Calculations on Cs2Zn3S4 (space group Ibam) with r2SCAN meta-GGA yield a bulk elastic modulus of 33 GPa. Calculations on NbVP (space group Pnma) with r2SCAN meta-GGA yield a bulk elastic modulus of 227 GPa. Calculations on In2Ti2O7 (space group Fd-3m) with r2SCAN+rVV10 yield a bulk elastic modulus of 210 GPa. Calculations on LuRu3B2 (space group P6/mmm) with r2SCAN meta-GGA yield a bulk elastic modulus of 243 GPa. Calculations on AgIn3As2Se2 (space group P-4m2) with r2SCAN meta-GGA yield a bulk elastic modulus of 53 GPa. Calculations on ScNb2Si2 (space group P4/mbm) with r2SCAN meta-GGA yield a bulk elastic modulus of 165 GPa. With r2SCAN meta-GGA, we obtain for RbY3O5 (space group Pnma) a bulk elastic modulus of 70 GPa. Calculations on ordered Mg0.75Hg0.25FeP4O12 (space group P2) with r2SCAN+U yield a bulk elastic modulus of 65 GPa. With r2SCAN+D4, we obtain for AgRhS2 (space group R3m) a bulk elastic modulus of 104 GPa. Calculations on SmTi2Ir2 (space group I4/mmm) with r2SCAN meta-GGA yield a bulk elastic modulus of 153 GPa. With r2SCAN meta-GGA, we obtain for MgSb2O6 (magnesium antimonate) (space group Pbcn) a bulk elastic modulus of 144 GPa. With r2SCAN+U, we obtain for CuV5O12 (space group C2/m) a bulk elastic modulus of 105 GPa. With r2SCAN meta-GGA, we obtain for Ti3Re2Au (space group P4/mmm) a bulk elastic modulus of 205 GPa. Calculations on TiNb2B4 (space group Immm) with r2SCAN meta-GGA yield a bulk elastic modulus of 269 GPa. Calculations on Ba3La4O9 (space group Cc) with r2SCAN meta-GGA yield a bulk elastic modulus of 86 GPa. Calculations on TlHP2O7 (space group P21/c) with r2SCAN+rVV10 yield a bulk elastic modulus of 27 GPa. Calculations on Sc8In7RhF48 (space group R-3) with r2SCAN meta-GGA yield a bulk elastic modulus of 14 GPa. With r2SCAN+rVV10, we obtain for ThCCl (space group C2/m) a bulk elastic modulus of 43 GPa. Calculations on ordered Mg0.4Zn0.6Se0.2S0.8 (space group I-4m2) with r2SCAN meta-GGA yield a bulk elastic modulus of 67 GPa. Calculations on Li3Sc5S8 (space group R-3m) with r2SCAN+rVV10 yield a bulk elastic modulus of 77 GPa. Calculations on ZnAlON (space group Pca21) with r2SCAN meta-GGA yield a bulk elastic modulus of 177 GPa. With r2SCAN meta-GGA, we obtain for Ti2IrGa3 (space group P63/mmc) a bulk elastic modulus of 142 GPa. With r2SCAN+rVV10, we obtain for Ag2HgSe2 (space group P21/c) a bulk elastic modulus of 61 GPa. With r2SCAN meta-GGA, we obtain for NbPt2Zn (space group I4/mmm) a bulk elastic modulus of 222 GPa.